When the reaction Ni(HCOO)* + Cl* + HCOOH(g) → Ni(HCOO)2* + HCl(g) at a top Ni atom (originally bonded to 5 Cl) on (10-14) surface of NiCl2 (simulation cell with a 1.44 nm² cross-section parallel to the surface) is calculated with HSE06-D3(BJ)//r2SCAN+rVV10 (remark: not checked against measurements), the reaction energy of the ligand's uptake is 0.46 eV.
We ran r2SCAN+rVV10 on rescaled r2SCAN geometries on an interstitial O atom in hexagonal titanium [P63/mmc] (minimum-energy position, CN = 6 (O–Ti), via dissociation of H2O into dissolved O and free H2) (remark: the same calculation in r2SCAN missed its lab check on heats of solution) and found that its solution energy (without zero-point energy) is -3.70 eV and its solution energy (with zero-point energy from r2SCAN) is -3.92 eV.
When LiCu2P2 [I4/mmm] (r2SCAN structure) is calculated with LAK, the ballistic conductance per area (across the (001) plane) is 0.430 ×10¹⁵ S/m², the ballistic conductance per area (across the (100) plane) is 0.409 ×10¹⁵ S/m², the ballistic conductance per area (across the (110) plane) is 0.445 ×10¹⁵ S/m², the ballistic conductance per area (across the (101) plane) is 0.427 ×10¹⁵ S/m² and the ballistic conductance per area (across the (111) plane) is 0.440 ×10¹⁵ S/m².
When V on Mo's site at the stacking fault on (110) in MoSi2 [I4/mmm] (with a shift of 1/4[1-11]) is calculated with r2SCAN meta-GGA (remark: not checked against measurements), the segregation energy (on the site nearest the fault plane, negative if bound) is -0.120 eV.
When a C atom (in C4H9S; bonded to 2 H, C and S) of reacted BuSH (split into C4H9S (on Rh) and H (on Rh)) on pristine rhodium (111) substrate (1.01 nm⁻² coverage) is calculated with PBEsol ΔSCF on r2SCAN+rVV10 geometries (remark: its lab check passed, but had no case like this; other products may be lower), the core-level C 1s binding energy (from the Fermi level, calibrated to one measured line) is 284.84 eV.
When the removal of one surface atom as H2O(g) on initially bare monoclinic HfO2 (-111) surface at a HF coverage of 6.9 nm⁻² (simulation cell with a 1.31 nm² cross-section parallel to the surface) is calculated with RPBE//r2SCAN+rVV10 (remark: not checked against measurements; a rebuilt layer, which a real surface needn't reach; an upper bound), the removal energy (at the easiest site found, with any ligands taken from the surface) is 0.81 eV.
We ran GGA-PBEsol on the band of the Si-C stretch of CH bonded to C and Si (mixed with the motion of the slab's own bonds; 2 modes per cell) at the reacting site after the step C2H2(g) → C2H2* (at the two atoms of one dimer (bare Si and bare Si)) on otherwise H-covered 3C-SiC(001)-2×1 (cell covering 1.5 square nanometres) (remark: not checked against measurements; the product may have lower forms; less sure, as it couples to atoms that were held) and found that its infrared intensity (per cell, field normal to the surface) is 8.2 km/mol.
When a Zn atom (bonded to 4 O; 3.84 Å from the defect) at interstitial H (charge +1; as a hydroxyl; nearest metals Ga at 2.5 Å, Zn at 2.6 Å, Zn at 2.6 Å, Ga at 2.7 Å and In at 2.7 Å) in amorphous multicomponent oxide with In, Ga and Zn cations in a mole ratio of 1:1:2 is calculated with r2SCAN meta-GGA (remark: such values missed their lab check; a learned potential made the glass), the quadrupole coupling C_Q of ⁶⁷Zn is -16.3 MHz and the field-gradient asymmetry η is 0.57.
When the reaction Ru(tmm)(CO)2* → Ru(tmm)(CO)* + CO* on Ru/Si-terminated CsCl-type RuSi(110) (tmm: trimethylenemethane) is calculated with rev-vdW-DF2 (remark: this method missed its lab check), the activation barrier from the adsorbed reactant is 0.34 eV.
We ran rev-vdW-DF2 on the I dissociation step SiIN(C(CH3)(NCH(CH3)2))(CH(CH3)2)(ad) → SiN(C(CH3)(NCH(CH3)2))(CH(CH3)2)(ad) + I(ad) on the Co/Si-terminated CoSi(100) slab (remark: this method missed its lab check) and found that its activation barrier from the adsorbed reactant is 0.15 eV.
When the aqueous cleavage of the Si-Si bond of SiH2-SiH2 in the ring SiH2(SiH2)5 (a cluster model of amorphous silicon) by water (extra explicit H2O: 3, medium: pure water, mechanism: associative) is calculated with r2SCAN-D4/SMD//B3LYP-D4 (remark: this method missed its lab check; the change with temperature is unreliable), the log10 of the Eyring rate per bond in s⁻¹ (80 °C, in pure water) is -6.3 and the log10 of the Eyring rate per bond in s⁻¹ (160 °C, in pure water) is -4.3.
When gaseous Ge(OH)(OiPr) (name: hydroxo(isopropoxo)germanium) is calculated with B2GP-PLYP-D3(BJ)//ωB97X-D3(BJ) (remark: not checked against measurements), the vertical ionization energy is 9.79 eV, the adiabatic ionization energy is 9.08 eV, the adiabatic electron affinity is 0.13 eV and the anion vertical detachment energy is 0.30 eV.
We ran r2SCAN meta-GGA on an O atom (bonded to 1 In and 2 Ga; 3.46 Å from the defect) at interstitial H (charge +1; as a hydroxyl; nearest metals Zn at 2.4 Å, In at 2.5 Å, Zn at 2.8 Å, Zn at 2.9 Å and Ga at 3.2 Å) in amorphous InGaZnO4 of low density (4.75 g/cm³) (remark: such values missed their lab check; a learned potential made the glass; includes a lasting rearrangement of the glass) and found that its quadrupole coupling C_Q of ¹⁷O is 4.77 MHz and its field-gradient asymmetry η is 0.58.
When 4H-SiC (P63mc) with As on 2.78% of the Si sites (1.3×10²¹ cm⁻³) (periodic array of neutral dopants, site beside 4 C (quasi-cubic), at the undoped r2SCAN lattice, site symmetry 3m, no spin-orbit coupling) is calculated with LAK on r2SCAN geometries (remark: the same calculation in HSE06 missed its lab check; another form is close in energy, and other methods may prefer it), the Fermi level above the valence band edge is 3.299 eV, the optical effective mass of the electrons is 0.470 m_e and the unscreened plasma energy is 1.99 eV.
When Y3Au2 [P4/mbm] (r2SCAN structure) is calculated with r2SCAN + Boltzmann transport with a constant mean free path (remark: not checked against measurements), the transverse orbital magnetoresistance Δρ/ρ (averaged over three axes, with field times mean free path at 100 T nm) is 2.9 %, the transverse orbital magnetoresistance Δρ/ρ (averaged over three axes, with field times mean free path at 1000 T nm) is 61 %, the longitudinal orbital magnetoresistance Δρ/ρ (averaged over three axes, with field times mean free path at 100 T nm) is 1.4 % and the longitudinal orbital magnetoresistance Δρ/ρ (averaged over three axes, with field times mean free path at 1000 T nm) is 26 %.
When the P–H complex (P(Si)–H(i)) in β-trisilicon tetranitride (net spin moment: 0 μB for charge 0, 1 μB for charge -1) is calculated with r2SCAN meta-GGA (remark: it has rearranged away from the named sites; one charge is never the lowest (negative U); such barriers missed their lab check, and real ones can be far lower), the classical capture barrier from the configuration-coordinate curves (hole capture at charge -1) is 1.08 eV.
When the reaction GeH4(g) + H* → GeH3* + H2(g) (exchange with a surface group; the molecule's Ge atom gives one of its own H atoms to the leaving group, and takes the surface's) at a surface Si atom on H-covered Si0.75Ge0.25(001)-2×1, strained to the lattice of Si (−1.0%) (2.36 nm² cell) is calculated with r2SCAN+rVV10 (remark: not checked against measurements; one random arrangement of the alloy), the adsorption energy before reaction (negative if bound) is -0.19 eV.
We ran r2SCAN+rVV10 on vacancy-compensated Gd-doped Pca2₁ HfO2, Gd on 6.25% of cation sites and vacancies on 1.56% of O sites ((001) film, in-plane biaxial strain -2%, a single quasi-random Hf30Gd2O63 configuration) and found that its density is 10.605 g/cm³ and its effective polar phonon frequency is 320 cm-1.
We ran transition-state theory with Eckart tunneling on r2SCAN-D4//ωB97X-D3(BJ) on the gas-phase abstraction Nb(CH3O)5 + H → Nb(CH3O)4(HCHO) + H2 (remark: not checked against measurements) and found that its log10 of the rate constant in cm³ molecule⁻¹ s⁻¹ (100 °C, high-pressure limit) is -10.2, its log10 of the rate constant in cm³ molecule⁻¹ s⁻¹ (200 °C, high-pressure limit) is -10.3, its log10 of the rate constant in cm³ molecule⁻¹ s⁻¹ (300 °C, high-pressure limit) is -10.4 and its log10 of the rate constant in cm³ molecule⁻¹ s⁻¹ (400 °C, high-pressure limit) is -10.4.
When Ti on B's site in BN [F-43m] (charge +1) is calculated with PBEsol (partly with r2SCAN force constants) + T-matrix (remark: not checked against measurements; the defect's scattering is probably a little low; a weak resonance can come from the cell's size; from a small supercell, whose images affect the defect strongly), the resonant phonon-scattering frequency is 6.5 THz.
We ran LDA on r2SCAN+rVV10 geometries on a freestanding SnO2 thin film with (100) surfaces and 10 cation layers derived from the orthorhombic α-PbO2-type structure (Pbcn) (pristine surface, indexed using lattice parameters 4.7, 5.7 and 5.2 Å) (remark: not checked against measurements) and found that its surface energy (mean of both faces) is 1.95 J/m2, its energy relative to the bulk rutile (P42/mnm) phase is 400.7 meV per cation, its energy of the crystal that it was cut from relative to the bulk rutile (P42/mnm) phase is 36.8 meV per cation and its magnitude of the difference between its faces' vacuum levels is 0.00 eV.
When the gas-phase dissociative ionization e⁻ + BMe(NH2) → B(NH2) + CH3⁺ + 2 e⁻ is calculated with CCSD(T)//ωB97X-D3(BJ) (remark: not checked against measurements), the thermochemical threshold energy at 0 K is 12.62 eV.
When the gas-phase ion-pair formation e⁻ + Hf(NH2)(NMe2) → Hf(NH2)⁺ + NMe2⁻ + e⁻ is calculated with B2GP-PLYP-D3(BJ)//ωB97X-D3(BJ) (remark: not checked against measurements), the thermochemical threshold energy at 0 K is 9.88 eV.
When a vacuum-separated ZrO2 (111) slab containing 5 cation planes and constructed from the cubic structure (space group Fm-3m) (at +1.5% biaxial strain, bare, held to its symmetry) is calculated with PBEsol on r2SCAN+rVV10 geometries (remark: not checked against measurements), the energy of the equally strained crystal that it was cut from relative to the bulk monoclinic (P21/c) phase without strain is 161.6 meV per cation.
When a surface Zn atom (bonded to 4 O; 1.2 Å below the adsorbate-free surface's top heavy atom; one of 3 alike) beside the adsorbed product of the step O-H* + GaMe3 → O-GaMe2* + CH4 on hydroxylated wurtzite ZnO(0001), with 5.6 bridging OH per nm² (coverage 0.92 per nm²) is calculated with r2SCAN ΔSCF on r2SCAN+rVV10 geometries (remark: its lab check passed, but had no case like this; the slab has an unscreened polarization field; the slab's own field lowers the top's lines by roughly 0.2 eV against the substrate's; its calibration, in a metal, may not carry over; the product may have lower forms), the core-level Zn 2p3/2 binding energy (from the vacuum level of the adsorbate-free surface, calibrated to one measured line) is 1024.66 eV.
We ran r2SCAN-D4//ωB97X-D3(BJ) on the gas-phase dissociative electron attachment e⁻ + BMe2(OH) → BMe2 + OH⁻ (remark: not checked against measurements) and found that its thermochemical threshold energy at 0 K is 4.50 eV.
When Zn incorporated on the Cd sublattice in hawleyite (cadmium monosulfide) is calculated with r2SCAN with HSE06 band edges, the only stable charge is 0.00 e.
When gaseous Rh(PF3)3⁻ (singlet, anion of: tris(trifluorophosphine)rhodium) is calculated with ωB97X-D3(BJ), the Rh-P distance (center to ligand) is 2.142 Å and the P-Rh-P angle is 115 degrees.
We ran ωB97X-D3(BJ) on the gas-phase abstraction Ir(MeCp)(cod) + H → Ir(cyclo[C(CH2)CHCHCHCH])(cod) + H2 (cod: 1,5-cyclooctadiene) and found that its C-H distance (reacting bond in the first reactant) is 1.10 Å, its C-H Mayer bond order (reacting bond in the first reactant) is 0.96, its Hirshfeld charge on the Ir in the first reactant is 0.19 e and its Hirshfeld charge on the C at the reaction site in the first reactant is -0.11 e.
We ran r2SCAN with HSE06 band edges on an interstitial As atom in cubic yttrium sesquioxide [Ia-3] (remark: a lower state may be missing; the host's gap may be too narrow) and found that its transition level above valence band (+1/-1) is 3.52 eV, its transition level below conduction band (+1/-1) is 2.13 eV, its transition level above valence band (-1/-3) is 3.99 eV and its transition level below conduction band (-1/-3) is 1.66 eV.
We ran PBE0-D3(BJ) on r2SCAN+rVV10 geometries on the reaction Si-Si + HF → Si-F + H-Si of one molecule with one Si-Si bond in silicon-rich amorphous SiN:H network in which H makes up 13% of the atoms (Si52N56H16 cell) (one typical scissile bond of 2.41 Å, first coordination shell of the attacked Si: 1 H, 2 N, 1 Si, of the leaving Si: 3 N, 1 Si at 107°, 110° and 111° from the bond) (remark: the glass is a bond-switching model) and found that its theoretical gap of the cell at Γ (before the molecule comes) is 4.09 eV, its theoretical gap of the cell at Γ (with the molecule beside it, before it reacts) is 4.08 eV, its theoretical gap of the cell at Γ (at the transition state) is 4.06 eV and its theoretical gap of the cell at Γ (in the product) is 4.04 eV.
When C2H4 adsorbed on bare Mo(110) (coverage 0.89 per nm², reacted: split into C2H2 (on Mo) and 2 × H (on Mo), 2 C-H bonds opened) is calculated with rev-vdW-DF2 (remark: the same calculation in r2SCAN+rVV10 missed its lab check; other products may be lower), the reactive adsorption energy from the gas (negative if exothermic) is -3.00 eV.